We ran r2SCAN+D3(BJ)-ATM on K2VBr6 [C2/m] and found that its calculated band gap is 0.5 eV.
We ran DFT (PBEsol) on the (11-20) surface of UCu2P2 [P-3m1] (7.7 Å film) and found that its calculated band gap is 0.0 eV.
We ran HSE06 hybrid DFT on the (001) surface of TiCoAl [Cmcm] (8.0 Å film) and found that its calculated band gap is 0.0 eV.
We ran HISS on the (100) face of Co-Pt-Ni compound Co<sub>3</sub>Pt<sub>4</sub>Ni<sub>2</sub> [No. 12] (7.8 Å film) and found that its calculated band gap is 0.0 eV.